Computed values

r2SCAN+SOC predicts that Sn4Si4C5Ge3 (space group Pm, monoclinic) (remark: doubtful: it includes the strain energy of another functional's geometry) has a formation energy per atom of 0.47 eV per atom.

PW91 predicts that Sn2Si5Ge (space group P3m1, trigonal) (remark: doubtful: it includes the strain energy of another functional's geometry) has a formation energy per atom of 0.14 eV per atom.

r2SCAN predicts that Tl2Y6SiC (space group Fm-3m, cubic) (remark: doubtful: it includes the strain energy of another functional's geometry) has a formation energy per atom of -0.52 eV per atom.

r2SCAN gives ZnMg3O4 (space group Pm-3m, cubic) a formation energy per atom of -2.61 eV per atom.

RPBE gives Mg2Rb2Br3I3 (space group P-6m2, hexagonal) a formation energy per atom of -1.46 eV per atom.

MACE-MPA-0 (machine-learned potential) gives Al3Ga2P2As3 (space group Cm, monoclinic) a formation energy per atom of -0.48 eV per atom.

PBEsol gives BiCoZr (space group F-43m, cubic) (remark: doubtful: it includes the strain energy of another functional's geometry) a formation energy per atom of -0.50 eV per atom.

PET-OMat-S (machine-learned potential) predicts that Pb2SSe (space group P4/mmm, tetragonal) has a formation energy per atom of -0.55 eV per atom.

LDA predicts that MoTiC2 (space group R-3m, rhombohedral) (remark: doubtful: it includes the strain energy of another functional's geometry) has a formation energy per atom of -0.52 eV per atom.

PBE predicts that Cd8TeSe7 (space group P3m1) has a formation energy per atom of -0.60 eV per atom.

PBE+D3(BJ) gives In6Te2Se3S (space group Cm, monoclinic) a formation energy per atom of -0.42 eV per atom.

MACE-MPA-0 (machine-learned potential) predicts that GaInO2 (space group P3m1, trigonal) (remark: doubtful: it includes the strain energy of another functional's geometry) has a formation energy per atom of -1.41 eV per atom.